{"compound": "non-crystalline In–Ga–Zn oxide with [In]:[Ga]:[Zn] = 1:1:4", "system": "Zn atom (bonded to 4 O; 3.89 Å from the defect) at an O vacancy holding one H (charge +1; as H on metal; the missing O was bonded to 1 In and 2 Zn; nearest metals Zn at 1.8 Å, In at 2.0 Å, Zn at 3.0 Å, Zn at 3.1 Å and Ga at 3.1 Å)", "method": "r2SCAN", "remark": "not checked against measurements; a learned potential made the glass; without the cell's charged background, about 0.2 eV higher per unit of positive charge; with the core hole its sign may differ", "Zn 1s BE shift (initial state only) vs. mean Zn BE of the defect-free film [eV]": 0.39, "Zn 1s binding energy shift in the initial-state approximation, relative to the same atom without the defect [eV]": 0.09}
{"compound": "non-crystalline In–Ga–Zn oxide with [In]:[Ga]:[Zn] = 5:1:6", "system": "Zn atom (bonded to 3 O and 1 H; to 4 O without the defect; 1.68 Å from the defect) at an O vacancy holding two H (charge +2; as one H on metal and a hydroxyl; the missing O was bonded to 1 In, 1 Ga and 1 Zn; nearest metals Zn at 1.7 Å, Ga at 2.0 Å, In at 2.8 Å, Zn at 3.3 Å and Zn at 3.3 Å)", "method": "r2SCAN", "remark": "not checked against measurements; a learned potential made the glass; without the cell's charged background, about 0.2 eV higher per unit of positive charge; with the core hole its sign may differ", "Zn 1s BE shift (initial state only) vs. mean Zn BE of the defect-free film [eV]": 0.97, "Zn 1s binding energy shift in the initial-state approximation, relative to the same atom without the defect [eV]": 1.01}
{"compound": "amorphous InGaZnO₄ cooled from the melt at 270 K/ps", "system": "Zn atom (bonded to 4 O; 3.94 Å from the defect) at interstitial H (charge +1; as a hydroxyl; nearest metals Ga at 2.3 Å, Ga at 2.7 Å, Zn at 2.7 Å, In at 2.8 Å and Zn at 3.0 Å)", "method": "r2SCAN", "remark": "not checked against measurements; a learned potential made the glass; without the cell's charged background, about 0.2 eV higher per unit of positive charge; with the core hole its sign may differ", "Zn 1s BE shift (initial state only) vs. mean Zn BE of the defect-free film [eV]": 0.06, "Zn 1s binding energy shift in the initial-state approximation, relative to the same atom without the defect [eV]": 0.05}
{"compound": "non-crystalline In–Ga–Zn oxide with [In]:[Ga]:[Zn] = 2:1:3", "system": "Zn atom (neighbours O at 1.91, 1.95 and 2.09 Å; H at 1.67 Å; nearest metal Zn at 2.91 Å; 1.67 Å from the defect) at interstitial H (charge -1; as H on metal; nearest metals Zn at 1.7 Å, In at 2.0 Å, Zn at 3.0 Å, In at 3.0 Å and Zn at 3.5 Å)", "method": "r2SCAN", "remark": "not checked against measurements; a learned potential made the glass; usually not the lowest form at this charge; without the cell's charged background, about 0.2 eV higher per unit of positive charge; with the core hole its sign may differ", "Zn 1s BE shift (initial state only) vs. mean Zn BE of the defect-free film [eV]": -0.08, "Zn 1s binding energy shift in the initial-state approximation, relative to the same atom without the defect [eV]": 0.01}
{"compound": "amorphous In-Zn-O with In:Zn = 1:3", "system": "Zn atom (bonded to 4 O; 3.64 Å from the defect) at an O vacancy holding one H (charge +1; as H on metal; the missing O was bonded to 1 In and 3 Zn; nearest metals Zn at 1.9 Å, Zn at 2.0 Å, In at 2.3 Å, Zn at 2.4 Å and Zn at 3.1 Å)", "method": "r2SCAN", "remark": "not checked against measurements; a learned potential made the glass; without the cell's charged background, about 0.2 eV higher per unit of positive charge; with the core hole its sign may differ", "Zn 1s BE shift (initial state only) vs. mean Zn BE of the defect-free film [eV]": -0.14, "Zn 1s binding energy shift in the initial-state approximation, relative to the same atom without the defect [eV]": -0.02}
{"compound": "amorphous Ga-Zn-O with Ga:Zn = 1:5", "system": "Zn atom (bonded to 4 O; 2.58 Å from the defect) at interstitial H (charge +1; as a hydroxyl; nearest metals Zn at 2.4 Å, Zn at 2.6 Å, Zn at 2.6 Å, Zn at 2.6 Å and Zn at 2.7 Å)", "method": "r2SCAN", "remark": "not checked against measurements; a learned potential made the glass; without the cell's charged background, about 0.2 eV higher per unit of positive charge; with the core hole its sign may differ", "Zn 1s BE shift (initial state only) vs. mean Zn BE of the defect-free film [eV]": 0.10, "Zn 1s binding energy shift in the initial-state approximation, relative to the same atom without the defect [eV]": 0.39}
{"compound": "non-crystalline In–Ga–Zn oxide with [In]:[Ga]:[Zn] = 2:1:1", "system": "Zn atom (bonded to 4 O; to 5 O without the defect; 2.29 Å from the defect) at an O vacancy holding one H (charge -1; as H on metal; the missing O was bonded to 1 In, 1 Ga and 2 Zn; nearest metals In at 1.8 Å, Zn at 2.0 Å, Zn at 2.3 Å, Ga at 2.7 Å and Ga at 3.5 Å)", "method": "r2SCAN", "remark": "not checked against measurements; a learned potential made the glass; it may ionize in a larger cell; metals trap two of the electrons, and in HSE06 such forms are almost never as stable as charge +1; without the cell's charged background, about 0.2 eV higher per unit of positive charge; with the core hole its sign may differ", "Zn 1s BE shift (initial state only) vs. mean Zn BE of the defect-free film [eV]": 0.26, "Zn 1s binding energy shift in the initial-state approximation, relative to the same atom without the defect [eV]": 0.55}
{"compound": "amorphous In-Zn-O with In:Zn = 1:2", "system": "Zn atom (bonded to 4 O; 2.77 Å from the defect) at interstitial H (charge +1; as a hydroxyl; nearest metals Zn at 2.4 Å, Zn at 2.6 Å, Zn at 2.6 Å, In at 2.7 Å and Zn at 2.8 Å)", "method": "r2SCAN", "remark": "not checked against measurements; a learned potential made the glass; without the cell's charged background, about 0.2 eV higher per unit of positive charge; with the core hole its sign may differ", "Zn 1s BE shift (initial state only) vs. mean Zn BE of the defect-free film [eV]": 0.15, "Zn 1s binding energy shift in the initial-state approximation, relative to the same atom without the defect [eV]": 0.01}
{"compound": "non-crystalline In–Ga–Zn oxide with [In]:[Ga]:[Zn] = 1:1:2", "system": "Zn atom (bonded to 4 O and 1 H; to 4 O without the defect; 1.87 Å from the defect) at an O vacancy holding one H (charge -1; as H on metal; the missing O was bonded to 1 Ga and 2 Zn; nearest metals Zn at 1.6 Å, Zn at 1.9 Å, Ga at 2.0 Å, Zn at 2.9 Å and Ga at 3.3 Å)", "method": "r2SCAN", "remark": "not checked against measurements; a learned potential made the glass; it may ionize in a larger cell; metals trap two of the electrons, and in HSE06 such forms are almost never as stable as charge +1; without the cell's charged background, about 0.2 eV higher per unit of positive charge; with the core hole its sign may differ", "Zn 1s BE shift (initial state only) vs. mean Zn BE of the defect-free film [eV]": -0.04, "Zn 1s binding energy shift in the initial-state approximation, relative to the same atom without the defect [eV]": 0.19}
{"compound": "amorphous In-Ga-Zn oxide (In:Ga:Zn = 1:3:6)", "system": "Zn atom (bonded to 5 O; 3.63 Å from the defect) at interstitial H (charge +1; as a hydroxyl; nearest metals Zn at 2.4 Å, Zn at 2.5 Å, Zn at 2.7 Å, Ga at 2.9 Å and In at 2.9 Å)", "method": "r2SCAN", "remark": "not checked against measurements; a learned potential made the glass; without the cell's charged background, about 0.2 eV higher per unit of positive charge; with the core hole its sign may differ", "Zn 1s BE shift (initial state only) vs. mean Zn BE of the defect-free film [eV]": 0.12, "Zn 1s binding energy shift in the initial-state approximation, relative to the same atom without the defect [eV]": 0.02}
{"compound": "amorphous In-Ga-Zn oxide (In:Ga:Zn = 1:3:2)", "system": "Zn atom (bonded to 5 O; 3.49 Å from the defect) at an O vacancy (charge +2; the missing O was bonded to 2 Ga and 1 Zn; nearest metals Ga at 2.3 Å, Zn at 2.7 Å, Ga at 3.2 Å, Ga at 3.4 Å and Zn at 3.5 Å)", "method": "r2SCAN", "remark": "not checked against measurements; a learned potential made the glass; without the cell's charged background, about 0.2 eV higher per unit of positive charge; with the core hole its sign may differ", "Zn 1s BE shift (initial state only) vs. mean Zn BE of the defect-free film [eV]": 0.03, "Zn 1s binding energy shift in the initial-state approximation, relative to the same atom without the defect [eV]": 0.00}
{"compound": "non-crystalline In–Ga–Zn oxide with [In]:[Ga]:[Zn] = 4:2:3", "system": "Zn atom (bonded to 4 O; 3.68 Å from the defect) at an O vacancy holding one H (charge +1; as H on metal; the missing O was bonded to 1 In, 1 Ga and 1 Zn; nearest metals Ga at 1.9 Å, Zn at 2.3 Å, In at 2.6 Å, Zn at 3.0 Å and In at 3.5 Å)", "method": "r2SCAN", "remark": "not checked against measurements; a learned potential made the glass; without the cell's charged background, about 0.2 eV higher per unit of positive charge; with the core hole its sign may differ", "Zn 1s BE shift (initial state only) vs. mean Zn BE of the defect-free film [eV]": -0.32, "Zn 1s binding energy shift in the initial-state approximation, relative to the same atom without the defect [eV]": -0.03}
{"compound": "amorphous In-Zn oxide (In:Zn = 1:1)", "system": "Zn atom (bonded to 3 O; to 4 O without the defect; 3.11 Å from the defect) at interstitial H (charge -1; as a hydroxyl; nearest metals In at 2.6 Å, In at 2.7 Å, In at 2.7 Å, Zn at 2.9 Å and Zn at 3.1 Å)", "method": "r2SCAN", "remark": "not checked against measurements; a learned potential made the glass; metals trap two of the electrons, and in HSE06 such forms are almost never as stable as charge +1; includes a lasting rearrangement of the glass; without the cell's charged background, about 0.2 eV higher per unit of positive charge; with the core hole its sign may differ", "Zn 1s BE shift (initial state only) vs. mean Zn BE of the defect-free film [eV]": 0.65, "Zn 1s binding energy shift in the initial-state approximation, relative to the same atom without the defect [eV]": 0.90}
{"compound": "non-crystalline In–Ga–Zn oxide with [In]:[Ga]:[Zn] = 5:1:3", "system": "Zn atom (bonded to 4 O; 3.93 Å from the defect) at interstitial H (charge -1; as H on metal; nearest metals Zn at 1.7 Å, In at 1.7 Å, Zn at 2.5 Å, In at 3.1 Å and In at 3.3 Å)", "method": "r2SCAN", "remark": "not checked against measurements; a learned potential made the glass; usually not the lowest form at this charge; without the cell's charged background, about 0.2 eV higher per unit of positive charge; with the core hole its sign may differ", "Zn 1s BE shift (initial state only) vs. mean Zn BE of the defect-free film [eV]": 0.14, "Zn 1s binding energy shift in the initial-state approximation, relative to the same atom without the defect [eV]": -0.10}
{"compound": "amorphous In-Zn-O with In:Zn = 1:5", "system": "Zn atom (bonded to 4 O; 3.41 Å from the defect) at an O vacancy holding one H (charge +1; as H on metal; the missing O was bonded to 4 Zn; nearest metals Zn at 2.0 Å, Zn at 2.1 Å, Zn at 2.2 Å, Zn at 2.6 Å and Zn at 3.6 Å)", "method": "r2SCAN", "remark": "not checked against measurements; a learned potential made the glass; includes a lasting rearrangement of the glass; without the cell's charged background, about 0.2 eV higher per unit of positive charge; with the core hole its sign may differ", "Zn 1s BE shift (initial state only) vs. mean Zn BE of the defect-free film [eV]": 0.15, "Zn 1s binding energy shift in the initial-state approximation, relative to the same atom without the defect [eV]": 0.07}